Formula  Symmetry  Case  Functional  Result
GdAgZrO4 (gadolinium silver zirconium oxide)  Pbcm, #57  -  PBE+U  largest spin moment on one atom 6.840 μB
AlIn4P3As2  R3m, #160  -2.4% equibiaxial strain in (0001)  GFN1-xTB (tight binding)  energy relative to the unstrained cell 10.60 meV/atom; mean in-plane stress, positive in tension -2.784 GPa